Simulation summary

When FeNi4N [No. 65] is calculated with DFT (r2SCAN), the density is 8.20 g/cm³, the energy above competing phases is 118 meV/atom, the cohesive energy is 4.65 eV/atom and the states at Fermi level is 0.78 per eV per atom.
We ran DFT (r2SCAN) on Na8Ba4Mg3Zn(PO4)8 [No. 2] and found that its density is 3.99 g/cm³, its energy above competing phases is 0 meV/atom and its cohesive energy is 5.27 eV/atom.
We ran r2SCAN+rVV10 on TlYW2O8 [No. 15] and found that its density is 8.31 g/cm³, its energy above competing phases is -47 meV/atom and its cohesive energy is 6.49 eV/atom.
We ran DFT (r2SCAN) on Sc4Zr2Cu8Be12Zn3 [No. 139] and found that its density is 5.40 g/cm³, its energy above competing phases is 18 meV/atom, its cohesive energy is 4.01 eV/atom and its states at Fermi level is 0.34 per eV per atom.
We ran r2SCAN+rVV10 on Ba2HgTe2 [No. 129] and found that its density is 6.15 g/cm³ and its cohesive energy is 3.64 eV/atom.
When NdSbTe [P4/nmm] is calculated with r2SCAN+rVV10, the density is 7.34 g/cm³, the energy above competing phases is -109 meV/atom and the states at Fermi level is 0.18 per eV per atom.
When Ca4Ir3 [No. 220] is calculated with DFT (r2SCAN), the density is 7.69 g/cm³, the energy above competing phases is 448 meV/atom, the cohesive energy is 4.22 eV/atom and the states at Fermi level is 1.11 per eV per atom.
We ran DFT (r2SCAN) on Hf3ReOsHg2 [Cmcm] and found that its density is 16.19 g/cm³, its cohesive energy is 5.45 eV/atom and its states at Fermi level is 0.481 per eV per atom.